amorphous InGaZnO4 of low density (4.75 g/cm³), Ga atom (bonded to 4 O; 3.60 Å from the defect) at an O vacancy holding one H (charge -1; as H on metal; the missing O was bonded to 2 In and 1 Zn; nearest metals In at 2.1 Å, In at 2.1 Å, Zn at 2.2 Å, Zn at 2.7 Å and Zn at 3.6 Å) / r2SCAN (remark: not checked against measurements; a learned potential made the glass; metals trap two of the electrons, and in HSE06 such forms are almost never as stable as charge +1; without the cell's charged background, about 0.2 eV higher per unit of positive charge; with the core hole its sign may differ) / Ga 1s XPS binding energy shift (initial-state approximation) referenced to the mean of all Ga sites in the defect-free film: 0.13 eV / defect-induced initial-state shift in the Ga 1s binding energy of the same atom: 0.03 eV